Simulation summary

- Ti3TaCo12 in R-3m: EAM (force field) cell volume per atom 12.6 A^3/atom
- CoNiGeSi in #4, -1.6% biaxial strain in the (001) plane: DFT (PBE) length of lattice vector a 4.503 angstrom, b-axis lattice constant 4.482 angstrom, lattice parameter c 4.672 angstrom, crystallographic density D_x 7.691 g/cm^3, ⟨d_NN⟩ 2.352 angstrom, distance from nickel to the closest atom in its first coordination shell 2.344 angstrom